Simulation summary

| formula | system | method | H→D isotope shift of the defect's harmonic vibrational frequency [cm-1] | ratio of harmonic wavenumbers before and after replacing the H atom in the defect with deuterium | change in harmonic wavenumber when one silicon-28 atom 1.48 Å from the defect's hydrogen is replaced by silicon-30 [cm-1] |
|---|---|---|---|---|---|
| silicon-I | H(i)–V(Si) center, charge +1, C3v symmetry, local vibrational mode: the highest of 2, mainly a stretch of Si-H | r2SCAN | -617.8 | 1.392 | -2.3 |